First-principles data

According to r²SCAN+rVV10, CuPt-ordered In$_{0.5}$Ga$_{0.5}$Sb has a G of 27 GPa and a Young's modulus of elasticity of 68 GPa.

According to r²SCAN+U, O6 Pt2 Ti1 (space group P4$_{2}$/mnm) (temperature: 300) has a κ$_{ph}$ ∥ c (300 K, BTE, r2SCAN with Hubbard U) of 36.37 W/m·K.

According to r²SCAN, NaCl-type neodymium nitride (remark: 4f moments left out) has a magnetization M of 0.00 μ_B/atom. As measured, NdN (Fm-3m) has a saturation moment per atom of 1.55 μB (NaCl type, 0 K).

According to r²SCAN, the (101) facet of magnesium germanium phosphide (space group P-4m2) (remark: may be polar) has a γ$_{surf}$ of 0.71 J/m².